Calculated properties

ordered Zn0.4Mg0.6S0.8Se0.2 (space group R3m) by r2SCAN => calculated smallest direct gap 2.628 eV
Rh2Ga2Ge (space group P-3m1) by PBEsol => volume 15.5 Å³ per atom